Simulation summary

Task: estimate the DFT (r2SCAN) result for MgHfPd2Bi2 [#122].
Answer: shortest Hf–Pd bond length 2.74 angstrom, shortest Pd–Bi bond length 2.78 angstrom and shortest Mg–Pd bond length 2.86 angstrom

Task: estimate the DFT (r2SCAN) result for Fr3PaF8 [I4/mmm].
Answer: shortest Pa–F bond length 2.22 angstrom and shortest Fr–F bond length 3.09 angstrom

Q: What does DFT (r2SCAN) give for Ca2PdPt3Al4 [#115]?
A: The shortest Pt–Al bond length is 2.47 angstrom, the shortest Pd–Al bond length is 2.49 angstrom and the shortest Ca–Pt bond length is 3.28 angstrom.

Task: estimate the DFT (r2SCAN) result for Ca2PtO4 [Imma].
Answer: shortest Pt–O bond length 2.04 angstrom and shortest Ca–O bond length 2.13 angstrom